Task: estimate the PBEsol result for polar orthorhombic (Pca21) ZrO2 with Y on 6.25% of the cation sites and compensating vacancies on 1.56% of the O sites (clamped to the polar phase's (001) plane at +1% biaxial strain, in its own lowest orientation, one quasi-random Zr30Y2O63 cell) (remark: not checked against measurements).
Answer: theoretical band gap (counting any defect levels) 3.36 eV

Q: What does r2SCAN give for Mg-doped monoclinic ZrO<sub>2</sub> (P21/c) with Mg on 6.25% of cation sites and charge-compensating vacancies on 3.12% of O sites (clamped to the polar phase's (111) plane at +2% biaxial strain, in its own lowest orientation, one quasi-random Zr30Mg2O62 cell) (remark: not checked against measurements)?
A: The theoretical band gap (counting any defect levels) is 4.11 eV.

Q: What does HSE06 on r2SCAN+rVV10 geometries give for wz-AlN with a cation-site Sc concentration of 33.3% ((0001) film at +1% biaxial strain, one quasi-random Al32Sc16N48 cell) (remark: this method missed its lab check)?
A: The theoretical band gap (counting any defect levels) is 4.32 eV.

Q: What does HSE06 on r2SCAN+rVV10 geometries give for Ca-doped monoclinic Hf<sub>0.5</sub>Zr<sub>0.5</sub>O<sub>2</sub> (P21/c) with Ca on 3.12% of cation sites and charge-compensating vacancies on 1.56% of O sites (clamped to the polar phase's (001) plane at -1% biaxial strain, in its own lowest orientation, one quasi-random Zr16Hf15CaO63 cell) (remark: not checked against measurements)?
A: The theoretical band gap (counting any defect levels) is 5.35 eV.

Q: What does rev-vdW-DF2 with spin-orbit coupling give for the AbA BcB AbA BcB AbA polytype of 5-layer WSe<sub>2</sub> (sites lettered from the bottom, anions in capitals) (remark: not checked against measurements)?
A: The theoretical band gap is 0.91 eV.

Q: What does PBEsol give for HfO<sub>2</sub>:(Lu,Nb) in the polar Pca2₁ phase, on 6.25% and 6.25% of cation sites respectively (stress-free, one quasi-random Hf28Lu2Nb2O64 cell) (remark: not checked against measurements)?
A: The theoretical band gap (counting any defect levels) is 3.13 eV.

Task: estimate the HSE06 on r2SCAN+rVV10 geometries result for Gd-doped monoclinic HfO<sub>2</sub> (P21/c) with Gd on 6.25% of cation sites and charge-compensating vacancies on 1.56% of O sites (clamped to the polar phase's (001) plane at +2% biaxial strain, in its own lowest orientation, one quasi-random Hf30Gd2O63 cell) (remark: not checked against measurements; 4f levels left out).
Answer: theoretical band gap (counting any defect levels) 5.42 eV

Task: estimate the HSE06 on r2SCAN+rVV10 geometries result for Mg-doped polar orthorhombic Hf<sub>0.5</sub>Zr<sub>0.5</sub>O<sub>2</sub> (Pca2₁) with Mg on 6.25% of cation sites and charge-compensating vacancies on 3.12% of O sites (stress-free, one quasi-random Hf15Zr15Mg2O62 cell, uniform polarization reversal through the tetragonal structure) (remark: the tetragonal structure is distorted).
Answer: theoretical band gap (at the transition state) 5.65 eV